r2SCAN+D3(BJ) run on BiNbO4 (bismuth niobate) (space group #15) finished: static dielectric constant = 54.4; vs experiment: BiNbO4 (Pnna): static permittivity = 41.5 (ceramic, microwave, with 0.4 wt% B2O3 sintering aid, sintered 960 C)
r²SCAN run on Au2LuO6Sc (space group #10) (remark: doubtful) finished: static dielectric constant = 18.7
GGA-PBEsol run on Cu2MgS4Si (space group #121) finished: static dielectric constant = 9.1
GGA-PBEsol run on F6InLa (space group #148) finished: static dielectric constant = 6.3
GGA-PBEsol run on ordered BaMg0.5Cd0.5ZnSe3 (space group #12), +0.8% (010) biaxial strain finished: static dielectric constant = 16.3
GGA-PBEsol run on ordered PtI1.25Br0.75 (space group #1) (remark: doubtful) finished: static dielectric constant = 11.7
r²SCAN run on Cu2O2Sr (space group #141), under uniaxial strain of +1.6% in the [110] direction finished: static dielectric constant = 14.1
GAM run on NaInH4 (space group Cmcm) (remark: doubtful: it relaxed to a cell whose proportions differ from the given one's by over 8%) finished: static dielectric constant = 6.3
GGA-PBEsol run on Cd2MgSTe2 (space group #8) (remark: doubtful) finished: static dielectric constant = 10.1
r²SCAN run on ordered Sn0.75Ge0.25O2 (space group #115), -1% (110) biaxial strain finished: static dielectric constant = 15.5
r²SCAN run on BrHORb2 (space group #11) finished: static dielectric constant = 5.8
GGA-PBEsol run on YGaAl3N5 (space group Imm2), +0.5% biaxial strain in the (100) plane finished: static dielectric constant = 10.8